r2SCAN predicts that TiCrB4 (P6/mmm, hexagonal) (without spin polarization) has an E_form of -0.66 eV per atom.